Simulation summary

When a freestanding 1.12-nm-thick (110)-oriented thin film of molybdenum (space group Im-3m) (5 layers of atoms, upper face decorated with ordered chlorine adatoms at an areal density of 7.1 nm⁻²) is calculated with DFT-r2SCAN, the vertical distance of chlorine above the slab's uppermost atom is 1.87 Å and the shortest Cl(ads)–Mo interatomic distance is 2.47 Å.